DFT results

| Crystal | Symmetry | System | Method | Remark | Result |
|---|---|---|---|---|---|
| Sr4IrO6 | R-3c | Nb substituting for Ir, 1 in 4 | GGA-PBEsol | - | theoretical largest energy gap near the Fermi level 1.574 eV; theoretical HOMO-LUMO gap 0.000 eV |
| Y$_{7}$Pt$_{3}$ | P6$_{3}$mc | neutral hydrogen at an interstitial site, 40-atom simulation cell | GGA-PBEsol | doubtful: the cells may differ in a second way, such as a distortion that only some of them made, so their differences needn't come from the stated change | DOS within ~0.4 eV of E$_{F}$ 1.197 states/eV per atom |
| MgRhIn$_{2}$(001) surface | Cmcm | d$_{slab}$ = 16.8 Å | r²SCAN | - | electron work function 4.0 eV |
| Pb$_{6}$Se$_{5}$ | C2/m | - | GGA-PBEsol | - | elastic-constant Debye temperature T$_{D}$ 151.8 K |